Simulation summary

Bi2HgO4 in P-1, #2; r2SCAN+rVV10; atomic volume 17.4 Å³/atom
Zr16C8Te7I in P-6m2, #187; DFT (r2SCAN); atomic volume 18.3 Å³/atom
Mo3As in Pm-3n, #223; DFT (r2SCAN); atomic volume 15.0 Å³/atom
Ca2Pd2Ga in Immm, #71; DFT (r2SCAN); atomic volume 21.5 Å³/atom